formula & system & theory & remark & net atomic charge on Ar (Bader) [e] & displacement of the most displaced atom of the amorphous host [Å] & energy cost of deforming the glass [eV] \\
\hline
a-Sc$_{2}$O$_{3}$ & one Ar atom, TS geometry at one supercell's bottleneck, centred 1.19 Å from the nearest atom of the empty host, with a closest Ar–Sc contact of 2.52 Å & r2SCAN+rVV10 & a learned potential made the glass; bonds of the glass change; what the saddle joins is unconfirmed; a lower path may be missing; the top is approximate, as no saddle converged & -0.05 & 2.11 & 3.54 \\